Calculated properties

We ran r²SCAN+rVV10 on Rb₂TeS₂ in #36 and found that its density ρ is 3.80 g/cm^3, its formation energy with respect to competing phases is -36 meV/atom and its energy of cohesion is 3.06 eV per atom. When (NO)(BF₄) in #19 is calculated with r²SCAN+rVV10, the density ρ is 2.45 g/cm^3, the formation energy with respect to competing phases is 8 meV/atom and the energy of cohesion is 4.57 eV per atom. As measured, (NO)(BF4) (rhombic, Pnma) has a density of 2.185 g/cm³ (298 K). We ran DFT (r2SCAN) on Ba2SrC6F5 in P63/mmc and found that its density ρ is 4.75 g/cm^3, its formation energy with respect to competing phases is 37 meV/atom, its energy of cohesion is 6.25 eV per atom and its density of states at the Fermi energy is 0.12 per eV per atom. When Al₂TiV₂O₁₀ in #11 is calculated with r²SCAN+U, the density ρ is 3.77 g/cm^3 and the formation energy with respect to competing phases is 35 meV/atom. When Be2Ge5N8 in Pnma is calculated with DFT (r2SCAN), the density ρ is 5.24 g/cm^3, the formation energy with respect to competing phases is 64 meV/atom and the energy of cohesion is 4.77 eV per atom. We ran r²SCAN+rVV10 on OsW₂Te₄ in #2 and found that its density ρ is 10.00 g/cm^3, its formation energy with respect to competing phases is -14 meV/atom and its energy of cohesion is 5.19 eV per atom. When BaSr2BiF4 in P4/mmm is calculated with DFT (r2SCAN), the density ρ is 5.53 g/cm^3, the formation energy with respect to competing phases is 58 meV/atom, the energy of cohesion is 4.81 eV per atom and the density of states at the Fermi energy is 0.10 per eV per atom. When LuHfIrPtSb₂ in #160 is calculated with r²SCAN+rVV10, the density ρ is 12.65 g/cm^3, the formation energy with respect to competing phases is 24 meV/atom and the energy of cohesion is 6.24 eV per atom. We ran DFT (r2SCAN) on orthorhombic V₂O₅ in #59 and found that its density ρ is 3.39 g/cm^3, its formation energy with respect to competing phases is 9 meV/atom and its energy of cohesion is 5.83 eV per atom. In experiments on V2O5 (Pmmn), the density is 3.35 g/cm³ (298 K) and the cohesive energy is 5.6292 eV per atom (0 K). When ScNi in #221 is calculated with r²SCAN+rVV10, the density ρ is 5.58 g/cm^3, the formation energy with respect to competing phases is -49 meV/atom, the energy of cohesion is 5.02 eV per atom and the density of states at the Fermi energy is 0.65 per eV per atom. When NbMo3N in P4/nmm is calculated with DFT (r2SCAN), the density ρ is 9.57 g/cm^3, the formation energy with respect to competing phases is 5 meV/atom, the energy of cohesion is 6.16 eV per atom and the density of states at the Fermi energy is 0.26 per eV per atom. We ran r²SCAN+U on ZnCoO₂ in #26 and found that its density ρ is 5.45 g/cm^3. We ran DFT (r2SCAN) on Bi₂SnS₄ in #62 and found that its density ρ is 5.98 g/cm^3, its formation energy with respect to competing phases is 28 meV/atom and its energy of cohesion is 3.20 eV per atom. We ran DFT (r2SCAN) on SnWMo₂O₈ in #2 and found that its density ρ is 7.57 g/cm^3, its formation energy with respect to competing phases is 55 meV/atom and its energy of cohesion is 5.78 eV per atom. When CaY7N8 in Fm-3m is calculated with DFT (r2SCAN), the density ρ is 5.46 g/cm^3, the formation energy with respect to competing phases is 42 meV/atom, the energy of cohesion is 6.11 eV per atom and the density of states at the Fermi energy is 0.37 per eV per atom. We ran DFT (r2SCAN) on Ta₂WCN₂ in #156 and found that its density ρ is 15.16 g/cm^3, its formation energy with respect to competing phases is 80 meV/atom, its energy of cohesion is 7.73 eV per atom and its density of states at the Fermi energy is 0.07 per eV per atom.